Relaxed structures from a DFT study of interstitial Cu at the perfect screw dislocation in GaAs (F-43m)

They can include metastable forms and reference structures, such as a clean host or a free molecule. Learned potentials proposed many of the starting structures, and made any amorphous part.

The defect in the dipole's cell (As288CuGa288, charge -3), relaxed in r2SCAN:
577
Lattice="21.2493 -19.6576 2.0034 20.655 19.6576 -2.0062 0 0 16.0337" pbc="T T T"
Ga 30.11 10.233 -0.95
As 13.844 9.353 -0.772
Ga 13.843 6.901 -0.694
As 27.774 9.48 -0.738
As 25.47 6.176 -0.557
Ga 16.162 10.178 -0.605
Ga 23.133 10.254 -0.562
As 16.161 12.628 -0.566
Ga 25.434 13.562 -0.583
As 18.518 6.114 -0.511
Ga 20.831 6.955 -0.489
As 20.82 9.411 -0.529
As 23.123 12.712 -0.499
Ga 18.466 13.472 -0.47
Ga 18.546 3.662 -0.368
As 18.443 15.923 -0.316
Ga 20.735 16.781 -0.282
Ga 40.714 0.389 0.046
As 20.648 19.229 -0.002
Ga 5.788 0.486 0.123
Ga 33.719 0.254 0.152
Ga 14.122 -2.958 0.379
Ga 28.006 -2.819 0.404
Ga 29.961 0.534 0.388
As 5.687 2.926 0.39
Ga 35.954 3.592 0.489
Ga 8.001 3.705 0.616
As 11.853 -3.883 0.696
As 33.662 2.734 0.706
As 8.011 6.169 0.722
As 30.42 -6.935 0.792
Ga 11.812 -6.299 0.783
Ga 31.29 6.94 0.934
Ga 10.332 6.955 1.046
As 10.341 9.412 0.956
As 31.293 9.406 1.003
As 9.461 -6.967 1.133
Ga 32.75 -6.163 1.136
As 32.751 -3.725 1.118
As 28.937 6.259 1.234
Ga 12.674 10.19 1.191
As 12.727 2.784 1.32
Ga 28.976 3.828 1.316
Ga 26.618 10.289 1.306
As 15.024 6.083 1.354
As 17.334 9.369 1.416
As 24.302 9.45 1.428
As 26.618 12.75 1.375
Ga 14.989 13.447 1.428
Ga 7.043 -2.766 1.537
Ga 15.034 3.629 1.506
As 21.997 6.148 1.524
Ga 17.34 6.916 1.467
Ga 24.312 6.99 1.453
Ga 19.646 10.21 1.474
As 19.636 12.663 1.526
Ga 21.941 13.51 1.528
As 4.744 -3.637 1.595
Ga 35.039 -2.935 1.585
As 26.677 2.893 1.578
As 10.709 -0.567 1.659
As 19.713 2.842 1.672
Ga 22.021 3.69 1.661
As 21.908 15.963 1.688
Ga 12.943 0.37 1.91
Ga 26.615 0.411 1.873
As 17.493 -0.461 2.012
As 24.33 -0.401 1.963
Ga 2.268 0.436 2.022
Ga 19.786 0.394 1.955
As 34.966 -0.516 2.085
As 6.959 -0.331 2.104
Ga 37.243 0.342 2.072
As 19.998 -16.816 2.32
Ga 22.296 -15.959 2.323
As 22.201 -3.697 2.267
Ga 17.57 -2.912 2.263
Ga 24.509 -2.84 2.295
As 19.924 -6.995 2.435
Ga 22.236 -6.148 2.429
As 15.269 -3.758 2.4
As 37.162 2.794 2.435
Ga 4.527 3.733 2.411
As 22.28 -13.504 2.452
Ga 17.617 -12.755 2.512
Ga 24.59 -12.662 2.515
As 24.593 -10.206 2.536
Ga 19.931 -9.451 2.492
Ga 15.279 -6.213 2.542
As 29.263 -3.621 2.51
As 15.308 -13.592 2.624
As 17.62 -10.293 2.553
As 26.913 -6.905 2.573
Ga 10.612 -2.913 2.616
Ga 26.907 -9.353 2.658
Ga 29.244 -6.07 2.727
As 9.174 3.015 2.717
Ga 12.966 -9.486 2.777
As 12.97 -7.033 2.783
Ga 30.033 0.641 2.818
Ga 32.479 3.642 2.81
As 32.475 6.11 2.879
Ga 31.602 -2.807 3.053
Ga 9.075 0.611 3.068
As 11.526 6.11 3.119
Ga 30.117 10.241 3.059
As 33.926 -7.025 3.173
Ga 8.293 -6.099 3.202
Ga 11.523 3.646 3.218
As 13.849 9.357 3.234
As 30.132 3.031 3.289
Ga 13.851 6.907 3.316
Ga 27.785 7.019 3.286
As 27.782 9.476 3.282
As 8.317 -3.626 3.372
As 25.473 6.179 3.45
Ga 16.165 10.182 3.404
Ga 23.128 10.248 3.447
As 16.162 12.631 3.442
Ga 25.428 13.554 3.418
As 18.509 6.104 3.497
Ga 20.824 6.949 3.517
As 20.815 9.405 3.478
As 23.119 12.705 3.506
Ga 18.467 13.474 3.539
As 36.225 -3.766 3.583
As 16.218 2.806 3.574
Ga 18.534 3.649 3.641
Ga 25.504 3.716 3.56
Ga 38.516 -2.917 3.71
Ga 3.546 -2.832 3.658
As 23.189 2.881 3.681
As 18.442 15.926 3.692
Ga 20.734 16.783 3.728
As 27.909 -0.308 3.859
Ga 23.224 0.427 3.945
As 38.457 -0.47 4.022
As 3.387 -0.393 4.003
As 20.944 -0.432 3.979
Ga 16.259 0.367 3.955
Ga 40.737 0.388 4.048
As 20.655 19.231 4.022
As 31.498 -0.683 4.147
As 13.93 -0.486 4.062
Ga 5.651 0.442 4.082
Ga 21.037 -2.882 4.241
Ga 33.72 0.245 4.153
As 23.475 -16.772 4.302
As 18.735 -3.735 4.281
Ga 18.806 -16.014 4.36
Ga 18.761 -6.188 4.434
As 25.721 -3.629 4.35
Ga 14.078 -2.931 4.386
Ga 28.045 -2.74 4.383
As 5.708 2.91 4.398
As 18.796 -13.552 4.495
As 25.762 -13.471 4.525
Ga 21.105 -12.704 4.467
As 21.105 -10.246 4.499
Ga 23.42 -9.398 4.524
As 16.453 -7.028 4.531
As 23.418 -6.942 4.457
Ga 25.738 -6.084 4.534
Ga 35.943 3.583 4.505
Ga 16.455 -9.485 4.575
Ga 14.141 -12.771 4.673
Ga 28.076 -12.641 4.688
As 14.146 -10.315 4.732
As 28.084 -10.191 4.684
As 11.745 -3.665 4.682
As 33.645 2.72 4.702
Ga 7.995 3.839 4.675
As 7.989 6.259 4.745
As 30.426 -6.942 4.801
Ga 11.761 -6.152 4.783
Ga 30.412 -9.392 4.904
Ga 31.287 6.928 4.947
Ga 10.336 6.966 5.05
As 10.345 9.418 4.963
As 31.289 9.397 5.011
As 9.454 -6.948 5.15
As 32.773 -3.787 5.126
Ga 32.772 -6.204 5.154
Ga 12.682 10.176 5.205
As 28.951 6.185 5.254
Ga 26.607 10.295 5.309
As 12.719 2.734 5.359
Ga 28.964 3.718 5.362
As 15.017 6.068 5.367
As 17.333 9.364 5.424
As 24.298 9.443 5.435
As 26.602 12.747 5.385
Ga 14.995 13.443 5.441
Ga 7.061 -2.806 5.511
Ga 15.03 3.606 5.527
As 21.993 6.148 5.531
Ga 17.335 6.908 5.477
Ga 24.308 6.983 5.461
Ga 19.646 10.209 5.482
As 19.64 12.665 5.533
Ga 21.948 13.514 5.535
As 4.749 -3.651 5.595
Ga 35.042 -2.945 5.598
As 26.646 2.915 5.585
Ga 9.038 0.561 5.676
As 19.714 2.843 5.677
Ga 22.023 3.692 5.664
As 21.919 15.97 5.693
Ga 26.71 0.46 5.814
Ga 19.772 0.392 5.93
As 17.49 -0.469 5.958
As 6.831 -0.385 6.033
As 24.403 -0.385 5.964
As 35.013 -0.517 6.081
Ga 12.846 0.329 6.125
Ga 37.276 0.331 6.069
Ga 2.282 0.437 6.067
As 19.999 -16.818 6.326
Ga 22.297 -15.965 6.327
As 22.21 -3.69 6.278
Ga 17.561 -2.917 6.258
Ga 24.52 -2.83 6.296
As 19.926 -6.992 6.448
Ga 22.239 -6.144 6.438
As 15.261 -3.766 6.381
As 37.17 2.784 6.439
Ga 4.525 3.732 6.393
As 22.285 -13.508 6.459
Ga 17.612 -12.757 6.524
Ga 24.595 -12.66 6.524
As 24.594 -10.206 6.543
Ga 19.931 -9.449 6.504
Ga 15.277 -6.221 6.537
As 29.255 -3.62 6.522
As 15.302 -13.599 6.642
As 17.619 -10.293 6.567
As 26.916 -6.915 6.577
As 9.169 2.876 6.65
Ga 26.915 -9.37 6.659
As 12.96 -7.032 6.731
Ga 29.245 -6.074 6.732
Ga 12.96 -9.49 6.753
Ga 10.61 -3.015 6.829
Ga 32.442 3.578 6.829
As 32.457 6.07 6.89
Ga 31.605 -2.903 7.068
As 10.693 -0.589 7.082
As 11.51 6.108 7.123
Ga 30.11 10.233 7.066
As 33.94 -7.047 7.19
Ga 8.271 -6.107 7.221
As 31.66 -0.475 7.208
Ga 11.48 3.647 7.194
As 13.846 9.348 7.249
Ga 13.844 6.897 7.325
Ga 27.774 7.033 7.263
As 27.774 9.48 7.276
As 8.274 -3.649 7.41
As 30.098 2.906 7.351
Ga 16.163 10.174 7.413
Ga 25.433 13.562 7.434
As 18.518 6.114 7.506
As 25.471 6.176 7.458
Ga 20.831 6.955 7.528
As 20.82 9.411 7.488
Ga 23.133 10.254 7.454
As 16.164 12.624 7.452
As 23.123 12.713 7.518
Ga 18.469 13.47 7.547
As 36.234 -3.77 7.593
As 16.244 2.809 7.59
Ga 18.546 3.662 7.649
Ga 25.501 3.714 7.6
Ga 38.522 -2.919 7.723
Ga 3.562 -2.824 7.661
As 23.183 2.881 7.69
As 18.449 15.921 7.7
Ga 20.74 16.781 7.734
As 27.716 -0.424 7.909
Ga 23.212 0.426 7.924
As 14.182 -0.508 8.049
As 38.452 -0.473 8.038
As 3.489 -0.381 8.022
As 20.915 -0.428 7.975
Ga 16.424 0.374 7.958
As 20.654 19.229 8.011
Ga 40.722 0.389 8.057
Ga 5.788 0.486 8.139
Ga 21.029 -2.877 8.246
Ga 33.764 0.26 8.182
As 23.472 -16.769 8.314
As 18.723 -3.728 8.287
Ga 18.809 -16.014 8.367
Ga 18.751 -6.185 8.442
As 25.691 -3.665 8.36
Ga 14.122 -2.958 8.396
Ga 28.014 -2.833 8.423
Ga 29.828 0.641 8.366
As 5.687 2.926 8.406
As 18.799 -13.555 8.501
As 25.764 -13.471 8.537
Ga 21.106 -12.709 8.471
As 21.105 -10.252 8.506
Ga 23.418 -9.408 8.533
As 16.439 -7.024 8.541
As 23.409 -6.956 8.465
Ga 25.726 -6.113 8.54
Ga 35.964 3.589 8.507
Ga 16.442 -9.485 8.585
Ga 8.001 3.704 8.633
Ga 14.12 -12.771 8.684
Ga 28.071 -12.624 8.731
As 14.123 -10.299 8.74
As 28.08 -10.179 8.709
As 11.853 -3.883 8.713
As 33.667 2.731 8.717
As 8.011 6.168 8.739
As 30.425 -6.945 8.808
Ga 11.812 -6.299 8.8
Ga 30.415 -9.397 8.915
Ga 31.293 6.942 8.951
As 10.342 9.409 8.974
As 31.293 9.408 9.019
Ga 32.769 -6.21 9.149
As 32.776 -3.78 9.129
Ga 10.332 6.953 9.063
As 9.461 -6.966 9.15
Ga 12.676 10.182 9.215
As 12.727 2.784 9.338
Ga 28.963 3.856 9.342
As 28.934 6.28 9.25
Ga 26.618 10.288 9.321
As 15.024 6.084 9.374
As 17.334 9.369 9.435
As 24.302 9.45 9.444
As 26.618 12.75 9.392
Ga 14.994 13.442 9.446
Ga 15.034 3.629 9.525
As 21.997 6.148 9.541
Ga 17.34 6.915 9.485
Ga 24.312 6.99 9.47
Ga 19.646 10.21 9.492
As 19.636 12.663 9.545
Ga 21.941 13.51 9.546
As 4.743 -3.636 9.612
Ga 35.055 -2.946 9.602
Ga 7.042 -2.766 9.554
Cu 31.647 -0.59 9.619
As 26.674 2.894 9.595
As 10.709 -0.567 9.676
As 19.714 2.843 9.69
Ga 22.022 3.689 9.678
As 21.908 15.963 9.707
Ga 12.943 0.37 9.927
Ga 26.583 0.412 9.88
As 17.493 -0.46 10.029
As 24.308 -0.406 9.98
Ga 2.273 0.436 10.036
Ga 19.787 0.394 9.973
As 35.02 -0.52 10.106
As 6.958 -0.331 10.121
Ga 37.288 0.338 10.093
As 20 -16.816 10.336
Ga 22.298 -15.959 10.339
As 22.199 -3.698 10.284
Ga 17.57 -2.912 10.28
Ga 24.508 -2.845 10.311
Ga 22.235 -6.149 10.446
As 15.268 -3.757 10.416
Ga 4.528 3.734 10.428
As 22.28 -13.504 10.469
Ga 17.618 -12.756 10.529
Ga 24.591 -12.662 10.532
Ga 19.931 -9.452 10.509
As 19.923 -6.996 10.452
As 29.262 -3.629 10.532
As 37.171 2.79 10.453
As 15.308 -13.595 10.641
As 17.619 -10.294 10.57
As 24.594 -10.206 10.553
As 26.914 -6.906 10.589
Ga 15.28 -6.212 10.558
Ga 10.612 -2.913 10.633
Ga 26.908 -9.355 10.674
Ga 29.249 -6.083 10.744
As 9.174 3.015 10.734
Ga 12.966 -9.485 10.793
As 12.97 -7.032 10.799
Ga 32.493 3.639 10.827
Ga 29.888 0.727 10.873
As 32.477 6.109 10.896
Ga 31.609 -2.859 11.047
Ga 9.075 0.612 11.086
As 11.526 6.11 11.137
Ga 30.117 10.242 11.076
As 33.932 -7.034 11.2
Ga 8.292 -6.098 11.219
Ga 11.523 3.646 11.236
As 30.131 3.084 11.322
Ga 13.85 6.91 11.337
Ga 27.782 7.024 11.309
As 13.848 9.361 11.26
As 27.781 9.479 11.3
As 8.317 -3.626 11.389
Ga 16.165 10.182 11.423
Ga 25.429 13.553 11.436
As 18.51 6.104 11.514
As 25.473 6.179 11.468
Ga 20.825 6.949 11.535
As 20.816 9.405 11.496
Ga 23.129 10.248 11.464
As 16.161 12.631 11.463
As 23.119 12.705 11.524
As 36.235 -3.772 11.601
As 16.219 2.805 11.592
Ga 25.504 3.715 11.583
Ga 18.467 13.474 11.558
Ga 38.526 -2.919 11.728
Ga 3.546 -2.831 11.676
As 23.189 2.88 11.7
Ga 18.535 3.649 11.659
As 18.442 15.926 11.714
Ga 20.734 16.783 11.748
As 27.863 -0.327 11.877
As 31.547 -0.629 12.035
As 38.485 -0.473 12.045
As 3.387 -0.393 12.021
As 20.944 -0.432 11.999
Ga 16.259 0.367 11.973
Ga 23.223 0.428 11.972
As 20.658 19.231 12.047
As 13.931 -0.485 12.079
Ga 5.651 0.443 12.099
Ga 40.756 0.39 12.068
Ga 33.796 0.281 12.172
As 23.476 -16.771 12.319
As 18.735 -3.735 12.298
Ga 21.037 -2.882 12.259
Ga 18.812 -16.012 12.377
As 25.722 -3.629 12.368
Ga 14.078 -2.93 12.403
Ga 28.053 -2.76 12.419
As 5.708 2.911 12.415
As 18.799 -13.551 12.512
As 25.763 -13.47 12.542
Ga 21.107 -12.703 12.484
As 21.107 -10.245 12.515
Ga 23.422 -9.397 12.541
As 16.453 -7.028 12.548
As 23.419 -6.941 12.474
Ga 18.761 -6.188 12.451
Ga 35.954 3.59 12.522
Ga 16.456 -9.484 12.592
Ga 25.739 -6.085 12.551
Ga 14.143 -12.77 12.69
Ga 28.077 -12.64 12.705
As 14.147 -10.314 12.749
As 28.085 -10.189 12.702
As 11.745 -3.664 12.699
As 33.655 2.737 12.727
Ga 7.995 3.841 12.692
As 30.426 -6.94 12.82
Ga 11.761 -6.151 12.8
As 7.989 6.261 12.762
Ga 30.413 -9.391 12.922
Ga 31.287 6.929 12.968
As 10.345 9.423 12.98
As 31.289 9.398 13.027
As 32.765 -3.764 13.147
Ga 10.336 6.97 13.067
As 9.454 -6.947 13.166
Ga 32.768 -6.187 13.166
Ga 12.676 10.196 13.225
As 28.95 6.193 13.277
Ga 26.607 10.295 13.329
As 12.719 2.734 13.377
Ga 28.963 3.73 13.415
As 15.017 6.068 13.385
As 17.333 9.365 13.442
As 26.602 12.747 13.403
Ga 7.061 -2.806 13.528
Ga 15.03 3.606 13.544
As 21.993 6.147 13.548
Ga 17.336 6.909 13.494
Ga 24.308 6.982 13.48
As 24.298 9.443 13.452
Ga 19.646 10.209 13.5
Ga 14.989 13.451 13.459
As 4.749 -3.651 13.612
Ga 35.048 -2.935 13.603
As 26.647 2.917 13.607
As 19.64 12.664 13.552
Ga 21.948 13.514 13.553
Ga 9.037 0.562 13.692
As 19.714 2.842 13.694
Ga 22.023 3.692 13.683
As 21.919 15.97 13.712
Ga 26.721 0.464 13.867
As 17.49 -0.469 13.975
As 24.411 -0.384 13.987
Ga 19.773 0.391 13.95
As 35.034 -0.517 14.105
As 6.831 -0.385 14.05
Ga 12.846 0.329 14.142
Ga 37.29 0.331 14.08
Ga 2.284 0.438 14.088
As 20.004 -16.816 14.344
Ga 22.3 -15.963 14.345
As 22.211 -3.688 14.295
Ga 17.561 -2.917 14.275
Ga 24.521 -2.829 14.316
As 15.261 -3.766 14.398
Ga 4.526 3.733 14.411
As 22.287 -13.506 14.476
Ga 17.615 -12.754 14.541
Ga 24.597 -12.657 14.541
Ga 19.932 -9.448 14.521
As 19.927 -6.99 14.465
Ga 22.24 -6.143 14.455
As 29.27 -3.603 14.547
As 37.173 2.785 14.457
As 17.62 -10.291 14.584
As 24.597 -10.203 14.56
As 26.921 -6.908 14.594
Ga 15.277 -6.221 14.554
As 15.306 -13.594 14.659
Ga 26.917 -9.365 14.676
As 12.96 -7.031 14.747
Ga 29.249 -6.059 14.749
As 9.169 2.876 14.666
Ga 12.961 -9.489 14.77
Ga 10.61 -3.015 14.846
Ga 32.42 3.579 14.864
As 32.457 6.07 14.908
Ga 31.613 -2.813 15.087
As 10.692 -0.588 15.099
As 31.697 -0.401 15.093
As 11.51 6.109 15.139
As 33.927 -7.021 15.214
Ga 8.271 -6.107 15.238
Ga 11.48 3.648 15.21
Ga 27.775 7.032 15.289
As 8.274 -3.649 15.427
As 30.096 2.857 15.369
As 36.224 -3.763 15.611
As 16.244 2.808 15.606
Ga 25.5 3.713 15.623
Ga 38.514 -2.916 15.742
Ga 3.561 -2.824 15.679
As 23.183 2.88 15.708
As 27.765 -0.405 15.942
Ga 23.219 0.425 15.947
As 3.489 -0.381 16.042
As 20.92 -0.427 15.994
Ga 16.423 0.373 15.975
As 14.181 -0.508 16.066
As 38.442 -0.471 16.063
As 23.473 -16.768 16.332
As 18.724 -3.728 16.304
Ga 21.03 -2.876 16.263
Ga 18.81 -16.013 16.385
As 25.689 -3.664 16.377
As 18.801 -13.553 16.518
Ga 21.107 -12.707 16.488
As 21.106 -10.251 16.522
Ga 23.419 -9.406 16.55
As 23.41 -6.955 16.482
Ga 18.752 -6.184 16.459
As 25.765 -13.469 16.554
Ga 16.442 -9.484 16.602
As 16.44 -7.023 16.558
Ga 25.727 -6.11 16.557
Ga 14.119 -12.77 16.702
Ga 28.072 -12.621 16.748
As 28.081 -10.175 16.727
As 14.123 -10.298 16.756
Ga 30.415 -9.389 16.932
